Simulation summary

formula; symmetry; method; result
tetragonal ThNiSi; I4₁md, No. 109; the RPA on the bulk modulus (on r2SCAN's orbitals); random phase approximation (RPA) bulk modulus B 134 GPa
monoclinic Ni₃Ir₈; C2/m, No. 12; r2SCAN; E_f 0.01 eV per atom
tetragonal zirconium(IV) silicate; I4₁/amd, No. 141; HSE06; total magnetic moment per atom 0.00 Bohr magnetons per atom
orthorhombic BaYCuS₃; Cmcm, No. 63; r2SCAN; "calculated density 4.61 g/cm^3; ΔE vs. competing phases -59 meV/atom; energy of cohesion 5.14 eV per atom"